[rSCAN] NbOCl3 in P42/mnm, P = 3 GPa: hole mass (harmonic mean over directions) = 1.291 m_e